First-principles data

formula, system, functional, remark, log10 k_des (k_des in s⁻¹) for desorption of the intact molecule at 150 °C
OH-terminated amorphous SiO2 (4.1 OH nm⁻²), "bis(ethylbenzene)molybdenum adsorbed on a full inhibitor layer of acetic acid (bound by AcOH + OH* → C2H3O2* + H2O; 3.4 per nm²), less one molecule per cell,, cell footprint 1.45 nm²", transition-state theory on r2SCAN+rVV10, not checked against measurements; a structure isn't fully relaxed; one patch of a glass that a learned potential made; the slab has a lower form; with estimated vibrations, 11.7